Computed values

Q: What does r²SCAN give for Br migration by the interstitial mechanism in Ga2O3 (β-phase, charge +1) (remark: this method missed its lab check)?
A: The [0 1 0] migration barrier is 0.15 eV.

Task: estimate the HSE06 result for MgTiI4 (P2/m, no. 10).
Answer: computed monolayer energy gap 2.60 eV

Task: estimate the r2SCAN with HSE06 band edges result for Zr on Sc's site in ScAlN2 (Pmc21) (in the growth that favours it most).
Answer: formation energy at the VBM for charge state +1 -2.08 eV and formation energy at the VBM for charge state -1 5.58 eV

Task: estimate the r2SCAN+rVV10 result for the (10-11) surface of NaNdSe2 (R-3m) (ending in half a plane of Na over Se).
Answer: surface relaxation Δz of the outer Na atoms (relative to the slab center, outward positive) -0.32 angstrom